First-principles data

Crystal & Space group & Case & Theory & Remark & Result \\
\hline
PbLiSeF & P4/nmm & - & PET-MAD-S 1.6 (machine-learned potential) & - & formation enthalpy -1.66 eV/atom \\
SnGeO$_{3}$ & No. 148 & +2% uniaxial strain along [11-20] & r2SCAN+rVV10 & doubtful & electron band mass 0.86 mₑ \\